Relaxed structures from a DFT study of Be at the coincidence interface of Cu(111) with bcc Ta(110)

They can include metastable forms and reference structures, such as a clean host or a free molecule. Learned potentials proposed many of the starting structures, and made any amorphous part.

A periodic cell (BeCu97Ta40), relaxed in r2SCAN with the first 24 atoms held:
138
Lattice="7.5846 4.379 0 -2.5282 8.7579 0 0.9129 1.7468 23.9855" pbc="T T T"
Ta 0.338 3.872 20.048
Ta 3.619 4.77 20.002
Ta 6.896 5.652 20.015
Ta 4.634 7.392 20.05
Ta -0.975 8.268 20.037
Ta 0.043 10.903 19.997
Ta 3.338 11.817 20.033
Ta 1.357 6.507 20.109
Ta 2.33 9.189 20.098
Ta 5.619 10.016 20.083
Cu 1.108 2.26 22.237
Cu 2.27 4.449 22.222
Cu 5.094 4.63 22.236
Cu 1.385 11.192 22.22
Cu 3.554 6.615 22.31
Cu 6.22 6.824 22.319
Cu 0.084 9.008 22.298
Cu 5.026 13.202 22.303
Cu 4.904 8.844 22.408
Cu 3.815 10.988 22.425
Cu 6.289 11.154 22.401
Cu 7.389 9.021 22.455
Cu 1.112 6.769 22.619
Cu 2.482 8.844 22.604
Cu 2.83 2.078 0.341
Cu 0.272 2.032 0.417
Cu 4.085 4.236 0.407
Cu 6.611 4.226 0.397
Cu -0.948 8.659 0.379
Cu 2.829 10.802 0.421
Cu 1.543 4.198 0.503
Cu 5.333 6.407 0.512
Cu 1.556 8.637 0.512
Cu 4.098 8.589 0.516
Cu 5.375 10.828 0.457
Cu -1.006 4.228 0.6
Cu 0.27 6.448 0.61
Cu 2.826 6.37 0.556
Cu 1.597 1.323 2.472
Cu 2.855 3.496 2.506
Cu 5.384 3.5 2.489
Cu 6.646 5.68 2.516
Cu 1.578 10.08 2.515
Cu 4.097 10.063 2.531
Cu 5.383 12.268 2.495
Cu 0.308 3.481 2.567
Cu -0.984 5.683 2.614
Cu 1.557 5.666 2.598
Cu 4.102 5.666 2.567
Cu 0.297 7.893 2.579
Cu 2.819 7.861 2.575
Cu 5.34 7.854 2.604
Cu 0.351 0.573 4.563
Cu 1.605 2.759 4.581
Cu 4.135 2.762 4.568
Cu 2.845 4.939 4.618
Cu 5.397 4.946 4.58
Cu -0.952 7.132 4.644
Cu 6.64 7.129 4.617
Cu 0.331 9.33 4.604
Cu 2.845 9.309 4.609
Cu 4.131 11.51 4.573
Cu 0.302 4.934 4.652
Cu 1.567 7.119 4.651
Cu 4.09 7.118 4.651
Cu 5.351 9.308 4.661
Cu 0.352 2.027 6.63
Cu 2.881 2.022 6.64
Cu 4.14 4.216 6.628
Cu 6.683 4.203 6.61
Cu 2.879 10.748 6.628
Cu 1.595 4.209 6.678
Cu 0.322 6.38 6.737
Cu 2.842 6.38 6.733
Cu 5.388 6.399 6.669
Cu -0.922 8.578 6.686
Cu 1.598 8.559 6.697
Cu 4.104 8.555 6.747
Cu 6.642 8.577 6.719
Cu 5.38 10.752 6.718
Cu 6.692 5.651 8.646
Cu 2.888 12.184 8.612
Cu 0.37 3.467 8.746
Cu 2.902 3.502 8.688
Cu 4.164 5.685 8.742
Cu 1.616 10.016 8.694
Cu -0.931 10.062 8.693
Cu 5.37 12.196 8.749
Cu 1.619 5.631 8.844
Cu -0.909 5.658 8.822
Cu 0.345 7.84 8.792
Cu 5.432 7.853 8.812
Cu 4.117 9.981 8.818
Cu 2.862 7.803 8.879
Be 1.628 11.498 10.411
Cu 5.492 4.786 10.618
Cu 0.28 9.446 10.734
Cu 1.818 2.837 10.822
Cu 6.799 6.974 10.79
Cu 5.399 13.639 10.782
Cu 0.348 4.798 10.913
Cu 3.109 4.96 10.924
Cu -0.977 7.202 10.865
Cu 5.452 9.389 10.943
Cu 3.913 11.367 10.884
Cu 1.493 6.993 10.98
Cu 4.322 7.179 10.968
Cu 2.664 9.219 10.962
Ta 1.673 11.366 12.961
Ta 0.934 1.742 13.097
Ta 5.23 5.285 13.093
Ta 0.705 8.695 13.138
Ta 4.992 12.244 13.124
Ta 1.904 4.375 13.159
Ta -0.336 6.107 13.179
Ta 2.958 6.988 13.192
Ta 6.234 7.901 13.156
Ta 3.98 9.621 13.18
Ta 0.307 3.919 15.444
Ta 3.596 4.789 15.409
Ta 6.886 5.676 15.399
Ta -0.961 8.293 15.428
Ta 0.066 10.917 15.365
Ta 3.326 11.807 15.383
Ta 1.323 6.548 15.477
Ta 4.601 7.42 15.461
Ta 2.331 9.178 15.454
Ta 5.606 10.052 15.469
Ta 0.952 1.716 17.711
Ta 1.962 4.348 17.732
Ta 5.241 5.218 17.716
Ta 1.697 11.351 17.704
Ta 4.99 12.23 17.739
Ta -0.318 6.091 17.797
Ta 2.963 6.982 17.789
Ta 6.251 7.844 17.762
Ta 0.692 8.723 17.762
Ta 3.97 9.612 17.785

A periodic cell (BeCu97Ta40), relaxed in r2SCAN with the first 24 atoms held:
138
Lattice="7.5846 4.379 0 -2.5282 8.7579 0 0.9129 1.7468 23.9855" pbc="T T T"
Ta 0.338 3.872 20.048
Ta 3.619 4.77 20.002
Ta 6.896 5.652 20.015
Ta 4.634 7.392 20.05
Ta -0.975 8.268 20.037
Ta 0.043 10.903 19.997
Ta 3.338 11.817 20.033
Ta 1.357 6.507 20.109
Ta 2.33 9.189 20.098
Ta 5.619 10.016 20.083
Cu 1.108 2.26 22.237
Cu 2.27 4.449 22.222
Cu 5.094 4.63 22.236
Cu 1.385 11.192 22.22
Cu 3.554 6.615 22.31
Cu 6.22 6.824 22.319
Cu 0.084 9.008 22.298
Cu 5.026 13.202 22.303
Cu 4.904 8.844 22.408
Cu 3.815 10.988 22.425
Cu 6.289 11.154 22.401
Cu 7.389 9.021 22.455
Cu 1.112 6.769 22.619
Cu 2.482 8.844 22.604
Cu 2.806 2.111 0.341
Cu 0.25 2.066 0.419
Cu 4.062 4.27 0.406
Cu 6.587 4.259 0.399
Cu -0.974 8.692 0.378
Cu 2.804 10.835 0.42
Cu 1.523 4.235 0.51
Cu 5.309 6.442 0.51
Cu 4.074 8.625 0.52
Cu 1.53 8.671 0.508
Cu 5.348 10.862 0.458
Cu -1.031 4.263 0.595
Cu 2.805 6.409 0.563
Cu 0.244 6.483 0.602
Cu 1.551 1.384 2.477
Cu 2.815 3.558 2.509
Cu 5.337 3.56 2.494
Cu 6.603 5.742 2.517
Cu 1.53 10.142 2.518
Cu 4.048 10.127 2.536
Cu 5.333 12.329 2.501
Cu 0.267 3.544 2.563
Cu -1.031 5.747 2.604
Cu 1.515 5.734 2.595
Cu 4.063 5.731 2.567
Cu 2.772 7.93 2.577
Cu 5.297 7.919 2.599
Cu 0.247 7.956 2.575
Cu 0.283 0.657 4.571
Cu 1.546 2.847 4.58
Cu 4.068 2.845 4.584
Cu 0.239 5.029 4.634
Cu 2.788 5.031 4.61
Cu 5.334 5.033 4.582
Cu -1.024 7.219 4.646
Cu 1.498 7.218 4.648
Cu 4.027 7.216 4.639
Cu 6.581 7.22 4.606
Cu 0.261 9.417 4.612
Cu 2.774 9.403 4.625
Cu 4.058 11.594 4.587
Cu 5.284 9.402 4.652
Cu 0.273 2.135 6.622
Cu 1.512 4.331 6.648
Cu 4.059 4.326 6.632
Cu 6.596 4.304 6.622
Cu 5.309 6.519 6.644
Cu 2.792 2.127 6.664
Cu 0.235 6.503 6.728
Cu 2.759 6.508 6.703
Cu -1.013 8.686 6.699
Cu 1.508 8.685 6.723
Cu 4.017 8.683 6.745
Cu 6.557 8.701 6.689
Cu 2.787 10.865 6.674
Cu 5.287 10.864 6.733
Cu 6.579 5.771 8.627
Cu 1.476 1.411 8.724
Cu 0.257 3.607 8.687
Cu 2.759 3.645 8.662
Cu 5.317 3.591 8.662
Cu 4.065 5.828 8.7
Cu -1.003 5.804 8.817
Cu 1.521 5.789 8.796
Cu 0.248 7.987 8.814
Cu 5.327 8.009 8.774
Cu 1.504 10.164 8.759
Cu 5.279 12.32 8.784
Cu 2.772 7.955 8.871
Cu 4.013 10.135 8.872
Be 5.33 5.054 10.408
Cu 3.974 3.029 10.655
Cu 6.65 7.109 10.7
Cu 1.54 2.924 10.771
Cu 7.634 4.968 10.841
Cu 0.122 9.567 10.821
Cu 0.296 4.955 10.851
Cu 2.999 5.207 10.858
Cu 4.252 7.337 10.944
Cu -1.033 7.361 10.913
Cu 3.812 11.597 10.95
Cu 1.444 7.153 10.953
Cu 2.586 9.368 10.986
Cu 5.409 9.554 10.963
Ta 5.289 5.174 12.952
Ta 0.966 1.672 13.1
Ta 1.968 4.301 13.11
Ta 6.266 7.854 13.119
Ta 1.745 11.254 13.113
Ta -0.285 6.067 13.175
Ta 2.975 6.92 13.175
Ta 0.729 8.648 13.172
Ta 4.004 9.546 13.195
Ta 5.053 12.17 13.172
Ta 0.338 3.874 15.42
Ta 3.637 4.736 15.366
Ta 6.893 5.629 15.368
Ta 4.632 7.367 15.439
Ta 0.075 10.87 15.399
Ta 3.37 11.754 15.426
Ta 1.354 6.493 15.471
Ta -0.931 8.249 15.453
Ta 2.363 9.124 15.475
Ta 5.641 9.997 15.473
Ta 0.957 1.697 17.712
Ta 1.974 4.328 17.723
Ta 5.25 5.201 17.699
Ta 6.265 7.82 17.748
Ta 1.706 11.333 17.722
Ta 5.003 12.21 17.75
Ta -0.301 6.064 17.797
Ta 2.981 6.957 17.772
Ta 0.706 8.698 17.777
Ta 3.988 9.587 17.8

A periodic cell (BeCu97Ta40), relaxed in r2SCAN with the first 24 atoms held:
138
Lattice="7.5846 4.379 0 -2.5282 8.7579 0 0.9129 1.7468 23.9855" pbc="T T T"
Ta 0.338 3.872 20.048
Ta 3.619 4.77 20.002
Ta 6.896 5.652 20.015
Ta 4.634 7.392 20.05
Ta -0.975 8.268 20.037
Ta 0.043 10.903 19.997
Ta 3.338 11.817 20.033
Ta 1.357 6.507 20.109
Ta 2.33 9.189 20.098
Ta 5.619 10.016 20.083
Cu 1.108 2.26 22.237
Cu 2.27 4.449 22.222
Cu 5.094 4.63 22.236
Cu 1.385 11.192 22.22
Cu 3.554 6.615 22.31
Cu 6.22 6.824 22.319
Cu 0.084 9.008 22.298
Cu 5.026 13.202 22.303
Cu 4.904 8.844 22.408
Cu 3.815 10.988 22.425
Cu 6.289 11.154 22.401
Cu 7.389 9.021 22.455
Cu 1.112 6.769 22.619
Cu 2.482 8.844 22.604
Cu 2.85 2.071 0.34
Cu 0.291 2.024 0.415
Cu 4.106 4.228 0.407
Cu 6.632 4.219 0.396
Cu -0.926 8.653 0.376
Cu 2.85 10.795 0.42
Cu 1.561 4.189 0.5
Cu 5.353 6.399 0.513
Cu 1.578 8.629 0.515
Cu 4.119 8.58 0.513
Cu 5.397 10.82 0.455
Cu -0.986 4.219 0.603
Cu 0.292 6.438 0.612
Cu 2.845 6.361 0.553
Cu 1.635 1.309 2.468
Cu 2.891 3.481 2.503
Cu 5.422 3.487 2.488
Cu 6.682 5.666 2.516
Cu 4.137 10.049 2.526
Cu 1.618 10.067 2.513
Cu 5.423 12.255 2.488
Cu 0.342 3.464 2.566
Cu 1.594 5.648 2.598
Cu -0.945 5.667 2.616
Cu 4.137 5.651 2.568
Cu 2.858 7.845 2.574
Cu 5.376 7.838 2.609
Cu 0.337 7.878 2.579
Cu 0.407 0.553 4.556
Cu 1.657 2.738 4.576
Cu 4.19 2.743 4.564
Cu 2.899 4.915 4.623
Cu 5.449 4.925 4.583
Cu -0.895 7.111 4.641
Cu 1.625 7.093 4.647
Cu 6.692 7.105 4.623
Cu 0.388 9.311 4.593
Cu 2.904 9.289 4.601
Cu 4.189 11.492 4.564
Cu 0.355 4.908 4.654
Cu 4.145 7.094 4.66
Cu 5.408 9.287 4.662
Cu 0.426 1.998 6.633
Cu 4.209 4.188 6.636
Cu 2.953 10.727 6.617
Cu 0.424 10.756 6.627
Cu 4.232 12.94 6.602
Cu 1.66 4.177 6.683
Cu 0.393 6.348 6.73
Cu 2.917 6.344 6.745
Cu 5.46 6.365 6.688
Cu 1.673 8.526 6.675
Cu 4.177 8.525 6.743
Cu 6.71 8.544 6.727
Cu -0.846 8.556 6.672
Cu 5.453 10.726 6.714
Cu 3.001 12.175 8.595
Cu 2.965 3.478 8.683
Cu 6.799 5.622 8.662
Cu -0.813 10.028 8.698
Cu 1.699 9.961 8.653
Cu 5.47 12.175 8.736
Cu 0.451 3.421 8.763
Cu -0.828 5.616 8.818
Cu 1.695 5.593 8.845
Cu 4.263 5.631 8.782
Cu 0.429 7.807 8.772
Cu 5.509 7.808 8.824
Cu 4.193 9.941 8.798
Cu 2.951 7.756 8.872
Be 0.406 9.351 10.516
Cu 1.756 11.442 10.543
Cu 5.682 4.765 10.674
Cu 6.871 6.935 10.821
Cu -0.873 7.177 10.838
Cu -1.942 9.266 10.791
Cu 4.149 11.32 10.834
Cu 1.893 2.694 10.859
Cu 0.434 4.736 10.922
Cu 3.181 4.942 10.947
Cu 5.542 9.328 10.931
Cu 1.537 6.952 10.956
Cu 4.369 7.153 10.986
Cu 2.66 9.157 10.956
Ta 0.613 8.732 13.046
Ta 0.882 1.785 13.129
Ta 5.161 5.285 13.119
Ta 1.66 11.368 13.062
Ta 4.976 12.283 13.117
Ta 1.921 4.391 13.169
Ta -0.346 6.108 13.16
Ta 2.922 7.027 13.187
Ta 6.198 7.899 13.168
Ta 3.981 9.639 13.159
Ta 0.291 3.939 15.448
Ta 3.576 4.802 15.428
Ta 6.857 5.689 15.408
Ta -0.975 8.307 15.409
Ta 2.299 9.191 15.426
Ta 0.041 10.932 15.396
Ta 3.322 11.816 15.398
Ta 1.299 6.567 15.466
Ta 4.573 7.438 15.464
Ta 5.59 10.065 15.457
Ta 0.943 1.722 17.718
Ta 1.953 4.357 17.743
Ta 5.229 5.227 17.723
Ta 1.693 11.351 17.715
Ta 4.984 12.235 17.735
Ta -0.328 6.098 17.788
Ta 2.948 6.994 17.782
Ta 6.241 7.853 17.766
Ta 0.681 8.727 17.752
Ta 3.963 9.616 17.78

A periodic cell (BeCu97Ta40), relaxed in r2SCAN with the first 24 atoms held:
138
Lattice="7.5846 4.379 0 -2.5282 8.7579 0 0.9129 1.7468 23.9855" pbc="T T T"
Ta 0.338 3.872 20.048
Ta 3.619 4.77 20.002
Ta 6.896 5.652 20.015
Ta 4.634 7.392 20.05
Ta -0.975 8.268 20.037
Ta 0.043 10.903 19.997
Ta 3.338 11.817 20.033
Ta 1.357 6.507 20.109
Ta 2.33 9.189 20.098
Ta 5.619 10.016 20.083
Cu 1.108 2.26 22.237
Cu 2.27 4.449 22.222
Cu 5.094 4.63 22.236
Cu 1.385 11.192 22.22
Cu 3.554 6.615 22.31
Cu 6.22 6.824 22.319
Cu 0.084 9.008 22.298
Cu 5.026 13.202 22.303
Cu 4.904 8.844 22.408
Cu 3.815 10.988 22.425
Cu 6.289 11.154 22.401
Cu 7.389 9.021 22.455
Cu 1.112 6.769 22.619
Cu 2.482 8.844 22.604
Cu 2.827 2.087 0.34
Cu 0.27 2.042 0.416
Cu 4.083 4.245 0.405
Cu 6.609 4.235 0.396
Cu -0.951 8.668 0.378
Cu 2.826 10.811 0.42
Cu 1.541 4.208 0.504
Cu 5.331 6.417 0.511
Cu 1.553 8.646 0.511
Cu 4.095 8.598 0.517
Cu 5.372 10.836 0.457
Cu -1.01 4.238 0.599
Cu 2.823 6.381 0.558
Cu 0.266 6.457 0.607
Cu 1.593 1.339 2.471
Cu 2.852 3.513 2.503
Cu 5.379 3.516 2.488
Cu 6.642 5.697 2.513
Cu 1.572 10.096 2.515
Cu 4.091 10.079 2.53
Cu 5.377 12.284 2.494
Cu 0.303 3.497 2.564
Cu -0.991 5.699 2.613
Cu 1.552 5.683 2.596
Cu 4.099 5.684 2.566
Cu 0.291 7.908 2.58
Cu 2.813 7.878 2.575
Cu 5.334 7.871 2.605
Cu 0.346 0.595 4.559
Cu 1.601 2.781 4.573
Cu 4.128 2.784 4.569
Cu 0.293 4.958 4.646
Cu 2.841 4.964 4.613
Cu 5.392 4.97 4.576
Cu -0.961 7.154 4.648
Cu 6.633 7.154 4.613
Cu 2.837 9.331 4.611
Cu 0.324 9.351 4.604
Cu 4.122 11.532 4.572
Cu 1.561 7.141 4.654
Cu 4.083 7.143 4.651
Cu 5.341 9.335 4.662
Cu 2.87 2.047 6.643
Cu 0.348 2.058 6.618
Cu 4.134 4.247 6.621
Cu 6.678 4.232 6.604
Cu 2.868 10.772 6.631
Cu 1.583 4.242 6.658
Cu 0.311 6.41 6.737
Cu 2.838 6.407 6.736
Cu 5.382 6.43 6.667
Cu -0.932 8.608 6.691
Cu 1.59 8.583 6.702
Cu 4.096 8.583 6.75
Cu 6.625 8.613 6.712
Cu 5.366 10.789 6.731
Cu 2.867 3.55 8.65
Cu 6.698 5.689 8.629
Cu 2.888 12.225 8.592
Cu 0.348 3.519 8.716
Cu 1.597 10.027 8.695
Cu -0.954 10.094 8.707
Cu -0.927 5.707 8.826
Cu 1.607 5.674 8.837
Cu 4.171 5.707 8.751
Cu 0.332 7.875 8.8
Cu 5.429 7.884 8.82
Cu 4.101 10.007 8.819
Cu 5.36 12.256 8.78
Cu 2.863 7.826 8.891
Cu 5.589 4.845 10.619
Cu 1.605 11.569 10.563
Be 5.391 13.675 10.669
Cu 1.72 2.869 10.782
Cu 6.85 6.941 10.78
Cu 0.185 9.457 10.769
Cu 0.338 4.837 10.895
Cu 3.091 5.068 10.917
Cu -1.025 7.316 10.888
Cu 5.481 9.429 10.946
Cu 4.008 11.403 10.866
Cu 1.449 7.03 10.98
Cu 4.363 7.228 10.987
Cu 2.648 9.229 10.976
Ta 0.951 1.708 13.062
Ta 1.921 4.352 13.146
Ta 5.198 5.269 13.088
Ta 6.251 7.89 13.137
Ta 1.712 11.333 13.071
Ta 4.984 12.265 13.113
Ta -0.332 6.104 13.164
Ta 2.951 6.978 13.19
Ta 0.725 8.689 13.154
Ta 4 9.605 13.183
Ta 0.313 3.913 15.431
Ta 3.598 4.774 15.412
Ta 6.887 5.674 15.385
Ta -0.96 8.283 15.427
Ta 0.061 10.901 15.381
Ta 3.342 11.804 15.404
Ta 1.324 6.535 15.473
Ta 4.607 7.412 15.457
Ta 2.344 9.17 15.466
Ta 5.614 10.043 15.462
Ta 0.953 1.712 17.712
Ta 1.961 4.345 17.731
Ta 5.242 5.219 17.716
Ta 1.7 11.346 17.714
Ta 4.991 12.229 17.741
Ta -0.318 6.087 17.795
Ta 2.965 6.978 17.785
Ta 6.258 7.839 17.758
Ta 0.694 8.716 17.768
Ta 3.977 9.606 17.786

A periodic cell (BeCu97Ta40), relaxed in r2SCAN with the first 24 atoms held:
138
Lattice="7.5846 4.379 0 -2.5282 8.7579 0 0.9129 1.7468 23.9855" pbc="T T T"
Ta 0.338 3.872 20.048
Ta 3.619 4.77 20.002
Ta 6.896 5.652 20.015
Ta 4.634 7.392 20.05
Ta -0.975 8.268 20.037
Ta 0.043 10.903 19.997
Ta 3.338 11.817 20.033
Ta 1.357 6.507 20.109
Ta 2.33 9.189 20.098
Ta 5.619 10.016 20.083
Cu 1.108 2.26 22.237
Cu 2.27 4.449 22.222
Cu 5.094 4.63 22.236
Cu 1.385 11.192 22.22
Cu 3.554 6.615 22.31
Cu 6.22 6.824 22.319
Cu 0.084 9.008 22.298
Cu 5.026 13.202 22.303
Cu 4.904 8.844 22.408
Cu 3.815 10.988 22.425
Cu 6.289 11.154 22.401
Cu 7.389 9.021 22.455
Cu 1.112 6.769 22.619
Cu 2.482 8.844 22.604
Cu 2.786 2.125 0.34
Cu 0.231 2.081 0.422
Cu 4.042 4.284 0.407
Cu 6.567 4.273 0.399
Cu -0.995 8.707 0.379
Cu 2.783 10.85 0.42
Cu 1.506 4.25 0.512
Cu 5.291 6.457 0.509
Cu 4.055 8.642 0.52
Cu 1.51 8.686 0.502
Cu 5.327 10.878 0.458
Cu -1.05 4.279 0.591
Cu 2.788 6.426 0.566
Cu 0.224 6.5 0.594
Cu 1.511 1.41 2.483
Cu 2.779 3.583 2.514
Cu 5.298 3.587 2.499
Cu 6.565 5.768 2.52
Cu 1.489 10.169 2.517
Cu 4.009 10.157 2.536
Cu 5.292 12.356 2.504
Cu 0.233 3.571 2.561
Cu -1.067 5.777 2.596
Cu 1.48 5.762 2.588
Cu 4.03 5.758 2.566
Cu 5.263 7.95 2.593
Cu 0.206 7.985 2.566
Cu 2.736 7.962 2.57
Cu 0.223 0.693 4.58
Cu 1.491 2.884 4.586
Cu 4.011 2.883 4.592
Cu 0.189 5.071 4.622
Cu 2.738 5.071 4.604
Cu 5.279 5.069 4.591
Cu -1.083 7.262 4.638
Cu 1.443 7.263 4.63
Cu 3.976 7.26 4.625
Cu 6.53 7.261 4.601
Cu 2.716 9.447 4.625
Cu 5.229 9.448 4.642
Cu 0.201 9.456 4.618
Cu 3.998 11.636 4.597
Cu 0.203 2.181 6.624
Cu 1.447 4.382 6.637
Cu 3.983 4.371 6.643
Cu 5.242 6.574 6.633
Cu 2.719 2.175 6.681
Cu 6.516 4.355 6.65
Cu 0.16 6.563 6.701
Cu 2.684 6.571 6.668
Cu -1.094 8.736 6.711
Cu 1.434 8.741 6.726
Cu 3.945 8.741 6.728
Cu 6.488 8.761 6.667
Cu 2.711 10.916 6.687
Cu 5.211 10.926 6.735
Cu 3.943 5.905 8.645
Cu 6.502 5.859 8.636
Cu 1.399 1.466 8.745
Cu 5.209 3.629 8.686
Cu 0.164 3.67 8.663
Cu 2.656 3.699 8.688
Cu 1.42 5.867 8.743
Cu 5.247 8.075 8.746
Cu -1.089 5.888 8.79
Cu 0.162 8.058 8.812
Cu 1.423 10.226 8.788
Cu 5.177 12.402 8.829
Cu 2.693 8.027 8.864
Cu 3.938 10.2 8.871
Be 6.534 7.258 10.473
Cu 5.182 5.18 10.555
Cu 3.788 3.066 10.732
Cu 1.292 2.933 10.799
Cu 0.203 5.013 10.795
Cu 2.77 5.277 10.794
Cu 7.552 5.152 10.9
Cu 1.359 7.239 10.926
Cu 4.24 7.438 10.935
Cu -1.11 7.461 10.928
Cu 0.063 9.632 10.858
Cu 5.373 9.625 10.937
Cu 2.552 9.42 10.996
Cu 3.73 11.651 10.968
Ta 6.361 7.784 13.013
Ta 1.993 4.254 13.099
Ta 5.307 5.138 13.071
Ta -0.276 6.047 13.145
Ta 1.811 11.232 13.147
Ta 1.041 1.613 13.15
Ta 2.983 6.885 13.15
Ta 0.77 8.632 13.183
Ta 4.046 9.491 13.189
Ta 5.042 12.136 13.183
Ta 0.352 3.848 15.395
Ta 3.642 4.713 15.387
Ta 6.925 5.6 15.403
Ta 4.668 7.338 15.408
Ta 0.109 10.846 15.418
Ta 3.396 11.727 15.449
Ta 1.372 6.467 15.455
Ta -0.91 8.217 15.458
Ta 2.395 9.091 15.478
Ta 5.668 9.965 15.46
Ta 0.969 1.685 17.722
Ta 1.979 4.319 17.72
Ta 5.256 5.195 17.712
Ta 6.277 7.81 17.737
Ta 1.72 11.317 17.732
Ta -0.291 6.05 17.785
Ta 2.989 6.947 17.767
Ta 0.72 8.681 17.783
Ta 4.005 9.569 17.791
Ta 5.015 12.195 17.762

A periodic cell (BeCu97Ta40), relaxed in r2SCAN with the first 24 atoms held:
138
Lattice="7.5846 4.379 0 -2.5282 8.7579 0 0.9129 1.7468 23.9855" pbc="T T T"
Ta 0.338 3.872 20.048
Ta 3.619 4.77 20.002
Ta 6.896 5.652 20.015
Ta 4.634 7.392 20.05
Ta -0.975 8.268 20.037
Ta 0.043 10.903 19.997
Ta 3.338 11.817 20.033
Ta 1.357 6.507 20.109
Ta 2.33 9.189 20.098
Ta 5.619 10.016 20.083
Cu 1.108 2.26 22.237
Cu 2.27 4.449 22.222
Cu 5.094 4.63 22.236
Cu 1.385 11.192 22.22
Cu 3.554 6.615 22.31
Cu 6.22 6.824 22.319
Cu 0.084 9.008 22.298
Cu 5.026 13.202 22.303
Cu 4.904 8.844 22.408
Cu 3.815 10.988 22.425
Cu 6.289 11.154 22.401
Cu 7.389 9.021 22.455
Cu 1.112 6.769 22.619
Cu 2.482 8.844 22.604
Cu 2.803 2.102 0.341
Cu 0.247 2.058 0.418
Cu 4.059 4.262 0.407
Cu 6.584 4.251 0.398
Cu -0.977 8.684 0.38
Cu 2.8 10.828 0.42
Cu 1.52 4.226 0.507
Cu 5.307 6.434 0.509
Cu 4.071 8.617 0.519
Cu 1.526 8.664 0.507
Cu 5.345 10.854 0.459
Cu -1.033 4.256 0.594
Cu 2.801 6.4 0.561
Cu 0.241 6.476 0.601
Cu 1.544 1.369 2.478
Cu 2.809 3.542 2.508
Cu 5.331 3.546 2.495
Cu 6.596 5.727 2.516
Cu 1.523 10.126 2.519
Cu 4.042 10.113 2.534
Cu 5.326 12.314 2.499
Cu 0.262 3.53 2.561
Cu -1.037 5.734 2.604
Cu 1.509 5.719 2.592
Cu 4.057 5.716 2.564
Cu 0.24 7.942 2.575
Cu 2.766 7.915 2.573
Cu 5.292 7.905 2.596
Cu 0.272 0.636 4.57
Cu 1.537 2.825 4.578
Cu 4.059 2.824 4.583
Cu 0.23 5.01 4.631
Cu 2.781 5.01 4.605
Cu 5.324 5.012 4.583
Cu -1.035 7.202 4.644
Cu 1.488 7.198 4.643
Cu 4.019 7.196 4.634
Cu 6.573 7.201 4.603
Cu 0.251 9.397 4.615
Cu 2.766 9.38 4.625
Cu 4.048 11.573 4.586
Cu 5.275 9.381 4.651
Cu 0.263 2.111 6.619
Cu 1.501 4.307 6.64
Cu 4.043 4.298 6.634
Cu 6.579 4.274 6.624
Cu 5.3 6.495 6.639
Cu 2.782 2.104 6.666
Cu 0.217 6.483 6.72
Cu 2.744 6.484 6.689
Cu -1.029 8.667 6.705
Cu 1.496 8.658 6.724
Cu 4.01 8.651 6.749
Cu 6.546 8.676 6.69
Cu 2.777 10.831 6.667
Cu 5.276 10.836 6.729
Cu 6.574 5.745 8.61
Cu 1.466 1.409 8.735
Cu 5.285 3.52 8.65
Cu 0.255 3.581 8.687
Cu 2.728 3.621 8.676
Cu 4.034 5.809 8.668
Cu -1.01 5.772 8.817
Cu 1.493 5.779 8.772
Cu 0.225 7.97 8.815
Cu 5.329 7.965 8.788
Cu 1.492 10.125 8.763
Cu 5.254 12.286 8.775
Cu 2.759 7.926 8.88
Cu 4.011 10.088 8.868
Cu 5.307 4.998 10.552
Be 1.519 2.893 10.65
Cu 3.853 2.952 10.681
Cu 6.73 7.095 10.715
Cu 2.894 5.184 10.816
Cu 0.074 9.605 10.828
Cu 5.194 13.707 10.815
Cu 0.35 4.859 10.856
Cu -1.038 7.33 10.9
Cu 3.808 11.509 10.945
Cu 1.403 7.129 10.952
Cu 4.255 7.338 10.96
Cu 2.549 9.326 11
Cu 5.449 9.519 10.961
Ta 0.965 1.703 13.071
Ta 1.989 4.279 13.089
Ta 5.282 5.21 13.06
Ta 6.263 7.859 13.124
Ta 1.8 11.271 13.123
Ta -0.281 6.069 13.156
Ta 2.958 6.922 13.176
Ta 0.728 8.659 13.16
Ta 4.015 9.543 13.191
Ta 5.04 12.185 13.162
Ta 0.343 3.885 15.415
Ta 3.63 4.738 15.387
Ta 6.909 5.644 15.386
Ta 4.63 7.37 15.447
Ta -0.931 8.254 15.44
Ta 0.083 10.872 15.388
Ta 3.379 11.766 15.434
Ta 1.35 6.499 15.464
Ta 2.365 9.127 15.472
Ta 5.646 10.005 15.468
Ta 0.96 1.701 17.713
Ta 1.975 4.329 17.724
Ta 5.251 5.206 17.71
Ta 1.71 11.332 17.724
Ta 5.007 12.212 17.748
Ta -0.299 6.066 17.793
Ta 2.976 6.961 17.774
Ta 6.267 7.826 17.753
Ta 0.704 8.701 17.775
Ta 3.991 9.588 17.795
